{"formula": "PdSe6I2", "sg": "P-1", "xc": "r2SCAN meta-GGA", "high-frequency dielectric constant ε∞ (r2SCAN)": 10.91}